[rSCAN] orthorhombic FeGe2 (Fmmm, #69), +2% (110) biaxial strain: total magnetic moment per atom = 0.00 μ_B/atom
[PBE] MoSe4Ta, two-dimensional (2D) nanosheet, -3% in-plane uniaxial strain perpendicular to the shortest lattice vector: resulting in-plane strain in the transverse direction = 0.798 %
[PBEsol] orthorhombic Cl5K3Na2 (Immm, #71), +1% axial strain in the [010] direction: calculated bandgap = 4.95 eV
[LDA] CuPt-ordered AlAs2Ga, -2.25% axial strain in the [0001] direction: cell volume per atom = 22.1 Å^3/atom